compound; system; method; remark; result
amorphous SiO2 with 4.1 OH/nm²; "reaction [C7H17NO2Si]H* + MoCl5 → [C7H17NO2Si]MoCl4* + HCl at a full inhibitor layer of (3-aminopropyl)triethoxysilane (bound by APTES + H* → SiC7H18NO2* + C2H6O; 1.4 per nm²), slab cell with a surface area of 1.45 nm²"; HSE06-D3(BJ)//r2SCAN+rVV10; "not checked against measurements; an unconfirmed saddle; one patch of a glass that a learned potential made; the slab has a lower form"; "ΔE‡ relative to the separated reactants -0.23 eV; surface reaction barrier starting from the adsorbed state 0.58 eV"
bare TiN(100); "reaction Ru(C6H6)(chd) → Ru(chd)* + C6H6* (Ru(C6H6)(chd) = (benzene)(1,3-cyclohexadiene)ruthenium) at a full inhibitor layer of bis(dimethylamino)dimethylsilane (bound by SiMe2(NMe2)2 → SiC4H12N* + C2H6N*; 1.1 per nm²), less one molecule per cell,, 1.78 nm² cell"; r2SCAN+rVV10; "not checked against measurements; from a constrained structure, not a true saddle"; "ΔE‡ relative to the separated reactants -0.40 eV; surface reaction barrier starting from the adsorbed state 0.57 eV; shift of the transition-state energy by the inhibitor, inhibited less uninhibited surface, each at its best site 0.57 eV"
pristine Ru(0001); "reaction HfCp(NMe2)3 → C11H22HfN3* + H* (by C-H scission; HfCp(NMe2)3 = (cyclopentadienyl)tris(dimethylamido)hafnium) at a full inhibitor layer of hexafluoroacetylacetone (enol) (bound by Hhfac → C5HO2F6* + ½ H2; 2.5 per nm²), less one molecule per cell,, slab cell with a surface area of 1.57 nm²"; r2SCAN+rVV10; not checked against measurements; "ΔE‡ relative to the separated reactants -1.57 eV; surface reaction barrier starting from the adsorbed state 0.98 eV; shift of the transition-state energy by the inhibitor, inhibited less uninhibited surface, each at its best site 1.49 eV"
amorphous Si3N4 with 4.3 NH2 and 4.3 NH per nm²; "reaction [C4H7O2]* + HfCp(NMe2)3 → NMe2* + [C4H7O2]Hf(C5H5)(NMe2)2 (HfCp(NMe2)3 = (cyclopentadienyl)tris(dimethylamido)hafnium) at a full inhibitor layer of butanoic acid (bound by nPrCOOH + NH2* → C4H7O2* + NH3; 4.3 per nm²), 1.16 nm² cell"; HSE06-D3(BJ)//r2SCAN+rVV10; "not checked against measurements; from a constrained structure, not a true saddle; its edge-sharing tetrahedra may be unusually reactive; one patch of a glass that a learned potential made; the slab has a lower form"; "ΔE‡ relative to the separated reactants 6.20 eV; surface reaction barrier starting from the adsorbed state 7.06 eV"